| compound | space group | case | theory | remark | result |
|---|---|---|---|---|---|
| VZrCN | R-3m | (11-20) surface, 6.2 Å film | r2SCAN meta-GGA | - | density of states within about 0.2 eV of the Fermi energy 0.566 states/eV per atom |
| LaTi2Ga4 | I4/mmm | (101) surface, 12.7 Å film | r2SCAN+SOC | - | density of states within about 0.2 eV of the Fermi energy 0.851 states/eV per atom |
| PtPd<sub>4</sub>Bi | - | film, in (010) orientation,, with a thickness of about 8 Å, orientation given in the ordered crystal's own axes | r2SCAN meta-GGA | - | density of states within about 0.2 eV of the Fermi energy 0.853 states/eV per atom |
| NbRu<sub>2</sub>NiAl<sub>2</sub> | Amm2, #38 | (010) facet, 4.2 Å thick film | r2SCAN meta-GGA | - | density of states within about 0.2 eV of the Fermi energy 0.683 states/eV per atom |
| CaAu<sub>2</sub>Al | R-3m, #166 | (11-20) facet, 6.7 Å thick film | SG4 | doubtful | density of states within about 0.2 eV of the Fermi energy 0.402 states/eV per atom |
| Zr<sub>4</sub>CuC<sub>2</sub>N | R-3m, #166 | - | r2SCAN meta-GGA | - | density of states within about 0.2 eV of the Fermi energy 0.514 states/eV per atom |
| Heusler ScNi<sub>2</sub>Al | - | (110) facet, 4.2 Å thick film | HSE06 hybrid DFT | doubtful | density of states within about 0.2 eV of the Fermi energy 0.461 states/eV per atom |
| Y3AsS2 | Immm | (100) surface, 5.9 Å film | mBEEF | - | density of states within about 0.2 eV of the Fermi energy 0.386 states/eV per atom |
| AgCu3 | P4/nmm | (001) surface, 13.7 Å film | vdW-DF3-opt2 | - | density of states within about 0.2 eV of the Fermi energy 0.286 states/eV per atom |
| InGeTe<sub>2</sub> | R-3m, #166 | (11-20) facet, 4.3 Å thick film | r2SCAN meta-GGA | - | density of states within about 0.2 eV of the Fermi energy 0.307 states/eV per atom |
| RhNi<sub>2</sub>Al<sub>3</sub> | P4/mmm, #123 | - | HISS | - | density of states within about 0.2 eV of the Fermi energy 0.254 states/eV per atom |
| Sc<sub>2</sub>NiAs | Amm2, #38 | - | DFT-LDA | - | density of states within about 0.2 eV of the Fermi energy 0.704 states/eV per atom; mean Fermi speed 2.510 10⁵ m/s |